Simulation summary

Formula & Case & Theory & Remark & Result \\
\hline
gas-phase reaction TiMe4 + HF → TiMe3F + CH4 & - & PBE0-D3(BJ) & - & magnitude of the imaginary frequency at the transition state 93 1/cm; length of the F-H bond being cleaved at the first-order saddle point 0.997 Å; length of the Ti-C bond being cleaved at the first-order saddle point 2.190 Å; forming C-H bond length in the transition state 1.650 Å; forming Ti-F bond length in the transition state 2.310 Å \\
Cu2O(100) with 5.6 bridging OH per nm² (a model of copper's native oxide) & reaction AlMe2(OiPr) → AlMe(OiPr)* + Me* (AlMe2(OiPr) = isopropoxodimethylaluminium), 1.43 nm² cell & rev-vdW-DF2//r²SCAN+rVV10 & r2SCAN+rVV10 missed its lab check on barriers & ETS − E(separated reactants) -0.37 eV \\
aqueous conversion of [Zn(C2O4)2(H2O)]²⁻ (trigonal bipyramidal, singlet, ligand bound by 4 carboxyl O) to [Zn(C2O4)2]²⁻ (tetrahedral, singlet, ligand bound by 4 carboxyl O) & balanced by liquid water; ligand, in any protonation state: oxalate & ωB97M-V/SMD//B3LYP-D4 with no outer waters & not checked against measurements & standard Gibbs energy change at 25 °C 11.9 kJ mol⁻¹ \\
non-crystalline HfO2 with 6.7 surface OH groups per square nanometer & reaction Ru(tmm)(CO)3 → Ru(tmm)(CO)2* + CO (Ru(tmm)(CO)3 = tricarbonyl(trimethylenemethane)ruthenium) at a full inhibitor layer of trimethoxy(propyl)silane (bound by Si(nPr)(OMe)3 + H* → SiC5H13O2* + CH4O; 2.5 per nm²), less one molecule per cell,, A = 1.19 nm², P = 10 Pa & transition-state theory on rev-vdW-DF2//r²SCAN+rVV10 & not checked against measurements; one patch of a glass that a learned potential made; with estimated vibrations & log10 of the first-order rate constant for reaction of the adsorbed species, in s⁻¹, at 250 °C -7.6 \\
amorphous indium gallium zinc oxide with an atomic ratio of In:Ga:Zn = 1:1:2 & In atom (bonded to 6 O; 3.75 Å from the defect) at an O vacancy (charge 0; the missing O was bonded to 1 In and 3 Zn; nearest metals In at 1.6 Å, Zn at 1.8 Å, Zn at 2.3 Å, Zn at 2.4 Å and Ga at 3.6 Å) & HSE06 on r²SCAN geometries & such values missed their lab check, which had only other elements; a learned potential made the glass; the sign means little, as η is near 1 & C_Q (e²qQ/h) of ¹¹⁵In -316 MHz \\
atomic N adsorbed on α-cristobalite SiO2(101) with 2.4 OSiMe3 and 2.4 OH per nm² & coverage 0.61 per nm², reacted: CH3N (with CH3 from the surface, on Si) & RPBE-D3//r²SCAN+rVV10 & not checked against measurements; one of several forms of this termination; other products may be lower & reaction energy for chemisorption from the gas, with reaction at the surface (negative = exothermic) -3.69 eV \\
Σ11 (110) twist grain boundary in bcc W & - & r²SCAN & this method missed its lab check & grain boundary energy (γgb) 1.447 J m-2; V_exc per unit area 0.13 Å \\
Ag diffusion along the Σ9 (221)[1-10] symmetric tilt grain boundary in fcc Cu & - & r²SCAN & this method missed its lab check & energy of Ag in the substitutional position above its ground-state configuration there 0.00 eV; energy of the Ag–vacancy complex on Cu sites above the most stable Ag configuration there 0.10 eV; excess energy of interstitial or interstitialcy Ag over the most favorable Ag state there 0.88 eV \\
monolayer MoS2, with one top S in 16 missing & etch step CCl4(g) → CCl3 (near the surface, with no covalent bond to it) + Cl (on 3 Mo) (CCl4 breaking its C-Cl bond), 1.40 nm² cell & rev-vdW-DF2//r²SCAN+rVV10 & not checked against measurements & adsorption energy E_ads prior to reaction, with negative values for exothermic adsorption -0.38 eV \\
reaction NH* + O* → OH* + N* on Si-terminated hexagonal MoSi2(10-11) & - & rev-vdW-DF2 & - & transition-state N–H bond length for the bond being broken 1.49 Å; H-O bond length in the transition state (forming bond) 1.12 Å; magnitude of the imaginary frequency at the transition state in the rigid-slab approximation 871 1/cm; q_Bader(ads) at the TS -2.74 e; ΔZPE‡ (forward) -0.14 eV \\
amorphous In-Ga-Zn oxide (In:Ga:Zn = 2:1:2) & O atom (bonded to 2 In and 2 Zn; 2.75 Å from the defect) at interstitial H (charge -1; as a hydroxyl; nearest metals Zn at 2.5 Å, In at 2.6 Å, Ga at 2.6 Å, Zn at 2.6 Å and Zn at 2.7 Å) & r²SCAN & such values missed their lab check; a learned potential made the glass; it may ionize in a larger cell; metals trap two of the electrons, and in HSE06 such forms are almost never as stable as charge +1 & C_Q(¹⁷O) 2.32 MHz; electric-field-gradient (EFG) asymmetry η 0.57 \\
silicon-rich hydrogenated amorphous silicon nitride (SiN:H) with 13% H (modelled as Si52N56H16) & reaction Si-N + H2 → Si-H + H-N of one molecule with one Si-N bond, at one 1.79 Å bond picked as typical, with the attacked Si bonded to 1 H, 2 N and 1 Si, and the leaving N to 3 Si at angles of 108° and 115° to the bond & PBE0-D3(BJ) on r²SCAN+rVV10 geometries & the glass is a bond-switching model & calculated band gap Eg at Γ of the pristine host (no molecule present) 4.08 eV; calculated Eg(Γ) of the cell in the reactant complex 4.04 eV; calculated Γ-point band gap of the cell at the transition state 4.01 eV; calculated Eg(Γ) of the product cell 3.92 eV \\